DFT results

GaAlPBi (P1) was studied in PET-OMat-S (machine-learned potential), where its bulk modulus equals 50 GPa. Within MACE-MPA-0 (machine-learned potential), Ta3NiSi4 (Pm) is found to have a bulk modulus of 201 GPa. Within EAM (force field), FeCo6Pt7 (P4/mmm) is found to have a bulk modulus of 232 GPa. Within DFT (PBE), Y2Li2MgSn (P-6m2) is found to have a bulk modulus of 42 GPa. Within PBE+D3(BJ), cubic BaCl2 is found to have a bulk modulus of 32 GPa. Experiment gives BaCl2 (Pnma) a bulk modulus of 47.2 GPa. SiGe (Pmma) was studied in DFT (PBE), where its bulk modulus equals 75 GPa. Within PET-OMat-S (machine-learned potential), Al3PAsSb (P3m1) is found to have a bulk modulus of 62 GPa. NaBi2 (Fd-3m) was studied in DFT (PBEsol), where its bulk modulus equals 36 GPa. rock-salt YBi (Fm-3m) was studied in r2SCAN+SOC, where its bulk modulus equals 59 GPa. Within PET-OMat-S+D3(BJ) (machine-learned potential), elpasolite Cs2NaScCl6 is found to have a bulk modulus of 23 GPa. AsSbSeTe2 (R3m) was studied in DFT (LDA), where its bulk modulus equals 42 GPa. Al3P2As (P3m1) was studied in PBEsol+D3(BJ)-ATM, where its bulk modulus equals 86 GPa. Within MACE-MPA-0 (machine-learned potential), Hg4STe2Se (Pmm2) is found to have a bulk modulus of 38 GPa. In2GaAlP4 (P-42m) was studied in DFT (PBE), where its bulk modulus equals 69 GPa. rutile SnO2 (P42/mnm) was studied in DFT (r2SCAN), where its bulk modulus equals 210 GPa. When SnO2 (P42/mnm) is measured, the bulk modulus is 205 GPa. Within PET-MAD-S 1.6 (machine-learned potential), fluorite-type PtGa2 (Fm-3m) (on the lattice of PtAl2) is found to have a bulk modulus of 113 GPa.